With ωB97M-V//ωB97X-D3(BJ), we obtain for gaseous RuMe(CO)2 (name: dicarbonyl(methyl)ruthenium) a Ru 4d character of the excess-electron orbital in the relaxed anion of 74 %, a Ru 5s character of the excess-electron orbital in the relaxed anion of 20 %, a C 2p character of the excess-electron orbital in the relaxed anion of 4 % and a r_rms (added-electron orbital, anion at its optimized geometry) of 1.4 Å. Calculations on F_O in amorphous In-Ga-Zn-O (In:Ga:Zn = 2:1:2) (charge +1, as a fluoride ion, with F bonded to In at 2.15 Å, Zn at 2.21 Å, In at 2.32 Å, In at 2.58 Å) with r2SCAN (remark: a learned potential made the glass) yield a highest defect-mode frequency in the harmonic, fixed-host approximation of 363 cm-1 and a Bader charge of that F of -0.81 e. With HSE06+rVV10 on r²SCAN+rVV10 geometries, we obtain for one Zn atom on suspended single-layer 1H-MoS₂ with a pair of neighbouring V_S in the upper face (remark: the same calculation in r2SCAN+rVV10 missed its lab check) an E_ads at the most favorable site, referenced to the isolated atom, positive for binding of 1.32 eV, a saddle-point energy for passing through, measured from the free-atom limit of 2.48 eV, an energy at the most stable site relative to an adatom on the pristine sheet of -1.11 eV and a transition-state energy for passing through the sheet, relative to an adatom on the pristine sheet of 2.69 eV. With r²SCAN+rVV10//rev-vdW-DF2, we obtain for CHCC(CH)CHC(a) → CHCCHC(a) + CHC(a) on the ruthenium (101̄5) surface (remark: not checked against measurements) an energy change of the surface reaction, each species adsorbed on its own of -1.02 eV.